Simulation summary

DFT-r2SCAN predicts that BaSrLa$_{4}$Mg$_{2}$O$_{10}$ [No. 97] has a total (electronic + ionic) dielectric constant of 56.

DFT-r2SCAN predicts that CsRbH$_{4}$N$_{2}$ [No. 6] ((001) plane strained biaxially by -3%) has a total (electronic + ionic) dielectric constant of 14.

DFT-PBEsol gives LaY2LuO6 [P3m1] a total (electronic + ionic) dielectric constant of 22.

DFT-PBEsol gives KMgAgTe$_{2}$ [No. 119] a total (electronic + ionic) dielectric constant of 13.

DFT-PBEsol predicts that Be2Zn3S4Te [R3m] has a total (electronic + ionic) dielectric constant of 9.

DFT-PBEsol gives 21R-SiC [R3m] (+1.2% uniaxial strain along [1-100]) a total (electronic + ionic) dielectric constant of 11. As measured, unstrained SiC (phase not stated) has a static permittivity of 9.72 (single crystal, infrared Lorentz oscillator parameter).

DFT-r2SCAN predicts that strontium hexafluorotitanate [No. 166] ((0001) plane strained biaxially by -1.5%) has a total (electronic + ionic) dielectric constant of 14.

r²SCAN+D3(BJ) gives scheelite scandium vanadate a total (electronic + ionic) dielectric constant of 21.

DFT-r2SCAN gives Cs$_{2}$HgClBr$_{3}$ [No. 71] ((100) plane strained biaxially by -0.5%) a total (electronic + ionic) dielectric constant of 10.

DFT-r2SCAN gives LaYTl$_{2}$S$_{4}$ [No. 10] a total (electronic + ionic) dielectric constant of 25.

DFT-PBEsol gives Rb2NaInF6 [I4/m] (+2.4% biaxial strain in the (110) plane) (remark: doubtful: the cell may not be fully relaxed) a total (electronic + ionic) dielectric constant of 10.

DFT-r2SCAN gives Ba2MgS2Br2 [I4/mmm] (-1% biaxial strain in the (100) plane) a total (electronic + ionic) dielectric constant of 12.

DFT-PBEsol predicts that CsCaScF$_{6}$ [No. 174] has a total (electronic + ionic) dielectric constant of 13.

DFT-r2SCAN gives Cu2ZnSiS4 [Pc] (-2% uniaxial strain along [100]) a total (electronic + ionic) dielectric constant of 9.

DFT-PBEsol gives Cs$_{2}$CaH$_{2}$F$_{2}$ [No. 139] (under an applied pressure of 1 GPa) a total (electronic + ionic) dielectric constant of 8.

DFT-PBEsol gives titanium dioxide [No. 33] ([010] axis strained uniaxially by +1%) a total (electronic + ionic) dielectric constant of 7. Experiment gives unstrained TiO2 (rutile, P42/mnm) a static permittivity of 100 (static).

DFT-PBEsol predicts that YGaSi2O7 [C2] has a total (electronic + ionic) dielectric constant of 11.

SOGGA gives KLiZnSe2 [I-4m2] a total (electronic + ionic) dielectric constant of 11.

DFT-PBEsol predicts that B2CS [I-42d] (remark: doubtful) has a total (electronic + ionic) dielectric constant of 9.

DFT-r2SCAN predicts that CdZnGeSe$_{4}$ [No. 82] ([100] axis strained uniaxially by -1.2%) has a total (electronic + ionic) dielectric constant of 10.

DFT-PBEsol gives KInMo$_{2}$O$_{8}$ [No. 164] a total (electronic + ionic) dielectric constant of 7.

DFT-r2SCAN gives InOF [P21/c] a total (electronic + ionic) dielectric constant of 16.

DFT-r2SCAN predicts that ZnSiSbAs [No. 24] (remark: doubtful) has a total (electronic + ionic) dielectric constant of 14.

DFT-PBEsol gives SrSnSe2 [R-3m] (remark: doubtful) a total (electronic + ionic) dielectric constant of 33.

DFT-PBEsol predicts that Li2AgIrCl6 [P-3m1, trigonal] has a total (electronic + ionic) dielectric constant of 6.

DFT-PBEsol gives Rb$_{4}$IBr$_{3}$F$_{4}$ [No. 38] a total (electronic + ionic) dielectric constant of 9.

DFT-PBEsol gives KAgC$_{2}$ [No. 123] (remark: doubtful: it relaxed to a cell whose proportions differ from the given one's by over 8%) a total (electronic + ionic) dielectric constant of 6.

DFT-r2SCAN gives NaAg3HfSe4 [P-43m] a total (electronic + ionic) dielectric constant of 7.

DFT-r2SCAN gives BaCd$_{3}$Sn$_{2}$O$_{8}$ [No. 6] a total (electronic + ionic) dielectric constant of 15.

DFT-r2SCAN gives Zn$_{3}$AsCl$_{2}$I [No. 6] (lattice parameters set to Zn$_{3}$PCl$_{2}$I values) a total (electronic + ionic) dielectric constant of 8.

DFT-PBEsol gives Hf$_{2}$N$_{2}$S [No. 194] a total (electronic + ionic) dielectric constant of 20.

DFT-PBEsol gives KAg$_{2}$VO$_{4}$ [No. 121] (under an applied pressure of 2.5 GPa) (remark: doubtful) a total (electronic + ionic) dielectric constant of 15.